Calculated properties

Task: estimate the PBEsol result for Mn on the Sc site (Mn_Sc) in Al2 Sc1 Si2 (space group P3̄m1) (16.7% Mn) (remark: doubtful: the k-mesh, or the interpolation on it, may be too coarse).
Answer: density of states within about 0.4 eV of the Fermi level 0.360 states/eV per atom

Q: What does r²SCAN+SOC give for Pt4 Sn1 (space group C2/c)?
A: The density of states within about 0.4 eV of the Fermi level is 0.567 states/eV per atom.

Q: What does BEEF-vdW give for a neutral Pt-on-Zn antisite in Ti3Pt2PdZn2Al (space group Amm2) (27-atom cell)?
A: The density of states within about 0.4 eV of the Fermi level is 0.752 states/eV per atom.

Q: What does HSE12s give for Mo1 P2 (space group Cmc2₁)?
A: The density of states within about 0.4 eV of the Fermi level is 0.128 states/eV per atom.

Task: estimate the r²SCAN-L result for Sc on the Sr site (Sc_Sr) (site 2 of 3) in Fe1 Mn2 O9 Sr3 (space group P3m1) (1 in 9).
Answer: density of states within about 0.4 eV of the Fermi level 0.157 states/eV per atom, spin polarisation near the Fermi level 68.68 %, net spin moment of the cell 13 μB and largest spin moment on one atom 3.259 μB

Q: What does HISS give for Al7 Ca1 Cu2 La2 (space group C2/m)?
A: The density of states within about 0.4 eV of the Fermi level is 0.331 states/eV per atom.

Q: What does BLYP give for Ag1 C1 Ru1 Y2 (space group P4/mmm)?
A: The density of states within about 0.4 eV of the Fermi level is 0.465 states/eV per atom.

Q: What does PBEsol give for Zr on the Ca site (Zr_Ca) in Bi4 Ca1 Ti3 (space group Fmmm) (1 in 4)?
A: The density of states within about 0.4 eV of the Fermi level is 0.548 states/eV per atom.

Q: What does r²SCAN+SOC give for Mg on the Ca site (Mg_Ca) (15-fold site) in Ca2 Ni12 P7 (space group P6̄) (1 in 4)?
A: The density of states within about 0.4 eV of the Fermi level is 0.524 states/eV per atom.

Task: estimate the PBEsol result for Nb on the Ti site (Nb_Ti) in L12 TiRh₃ (1 in 8).
Answer: density of states within about 0.4 eV of the Fermi level 0.840 states/eV per atom

Task: estimate the BEEF-vdW result for neutral Sc on the Bi site (Sc_Bi) in Bi1 N2 Sc4 Sn1 (space group P6̄m2) (32-atom cell).
Answer: density of states within about 0.4 eV of the Fermi level 0.548 states/eV per atom

Task: estimate the HSE12s result for Al1 C1 Zr3 (space group Cmcm).
Answer: density of states within about 0.4 eV of the Fermi level 0.524 states/eV per atom

Q: What does LDA give for Cu2 Nb1 (space group P6/mmm) (remark: doubtful)?
A: The density of states within about 0.4 eV of the Fermi level is 0.330 states/eV per atom.

Task: estimate the PBEsol result for a neutral Hf-on-In antisite in Hf2InN (space group P63/mmc) (32-atom cell).
Answer: density of states within about 0.4 eV of the Fermi level 0.434 states/eV per atom

Task: estimate the LDA result for Hf substituting for Ti (next to 6 Al, 2 Cu and 4 Ti) in Ti6CuAl5 (space group Cmmm) (1 in 18).
Answer: density of states within about 0.4 eV of the Fermi level 0.929 states/eV per atom

Task: estimate the HSE06 result for Bi1 Co1 Nb3 (space group P2₁/m).
Answer: density of states within about 0.4 eV of the Fermi level 0.469 states/eV per atom